[r2SCAN+U] CrVO3 (R3c): strain at the best match to SrTiO3(111) that keeps its symmetry = 4 %